First-principles data

## cobalt solute at the Σ11[1-10](332) symmetrical tilt grain boundary in face-centered cubic copper, substitutional at a Cu site 1.1 Å from the GB plane, one solute per 1.20 nm²
r²SCAN results
remark: this method missed its lab check
segregation energy from a substitutional site in bulk Cu (negative if bound): 0.06 eV

## Ti at the Cu/TiN coincidence phase boundary with (111) planes facing each other and N-terminated TiN, substitutional at the most loosely packed Cu site, 0.66 nm² per solute, 4:3 supercell matching, rotation 30°, in-plane strain in TiN of -2.4% and -2.4%
r²SCAN results
remark: not checked against measurements; an idealized interface, with no sites tried inside the TiN; the two sides sheared, so it depends on the coverage
segregation energy from a substitutional site in bulk Cu (negative if bound): -0.02 eV